Calculated properties

C14H8S2 (space group P21/c), at 4 GPa by rVV10 => electron effective mass 1.47 m_e
Ba2Cs2STe2 (space group C2/m) by AK13 => electron effective mass 1.01 m_e